DFT results

hydroxyl-terminated bixbyite Y2O3(111) with 3.1 bridging OH groups per square nanometer
functional: PBEsol ΔSCF on r2SCAN+rVV10 geometries
remark: its lab check passed, but had no case like this; its calibration, in a metal, may not carry over
core-level Y 3d5/2 binding energy (interior line, about 4 Å deep, from the vacuum level, calibrated to one measured line): 159.85 eV